r2SCAN meta-GGA gives Ni at the Σ5 (001) twist grain boundary in fcc Cu (substituting for Cu, 1.56 solute atoms per nm²) (remark: the solute's site lies off the boundary plane) a shortest Ni-Cu distance of 2.45 Å, a Bader charge of the Ni solute of -0.08 e and an expansion normal to the boundary, relative to the clean one of -0.01 Å.